InCu7O4 (indium copper oxide) in #12 was studied in r²SCAN, where its unit-cell parameter a equals 6.356 angstrom, its lattice parameter b equals 5.969 angstrom and its lattice parameter c equals 9.086 angstrom.

Within SevenNet-0+D3(BJ) (machine-learned potential), ScInGeSiO7 in #1 is found to have an atomic volume of 12.4 Å^3/atom.

Within PBE+D3, the (010) surface of BaCa2F6 in Immm (11.7 Å film) is found to have a conduction band minimum below the vacuum level of 1.88 eV.

Within rSCAN, Si substituting for P (next to 1 Al and 3 In) in In3AlP3As in P3m1 (16.7% Si) (remark: doubtful) is found to have a net spin magnetic moment per cell of 0.094 μB and a largest local spin magnetic moment μ_spin of 0.025 μB.